Computed values

formula, space group, theory, result
Ta₃NbC₄, Pm-3m, GGA-PBEsol, N(E) within ~0.4 eV of E_F 0.324 states/eV per atom; excess enthalpy over a mechanical mixture of Fm-3m NbC and Fm-3m TaC -1.680 meV atom⁻¹
Ti₅Mo₃Al₄N₄, P3m1, PET-OMat-S (machine-learned potential), modulus of rigidity (Hill average) 104.6 GPa; VRH-averaged elastic modulus E 259.0 GPa; elastic stiffness c11 289.4 GPa; elastic stiffness c12 83.50 GPa; elastic stiffness c13 110.4 GPa; elastic stiffness c33 297.2 GPa